Crystal & Symmetry & System & Theory & Remark & Result \\
\hline
TiY$_{4}$P$_{5}$ & I4/m, no. 87 & - & PET-OMat-S (machine-learned potential) & without LO-TO splitting & highest optical phonon frequency at Γ 317 cm⁻¹ \\
ZnMgCo$_{4}$Hf$_{2}$ & Amm2, no. 38 & - & PET-OMat-S (machine-learned potential) & - & G$_{H}$ 63.84 GPa; VRH Young's modulus 166.8 GPa; Poisson's ratio (Hill) 0.307; longitudinal acoustic velocity (polycrystalline average) 4.758 km s⁻¹; transverse sound velocity v$_{t}$ of the polycrystalline aggregate 2.512 km s⁻¹; θ$_{D}$ from elastic constants 346.9 K \\
ScGeBiTe4 & - & sheet, +1% biaxial strain in its plane & DFT (r2SCAN) & doubtful & ionization potential (IP) 6.1 eV \\
Sn$_{6}$Cu$_{3}$Ag$_{2}$Fe & P3m1, no. 156 & - & rSCAN & - & magnetic moment per atom 0.2 Bohr magnetons per atom \\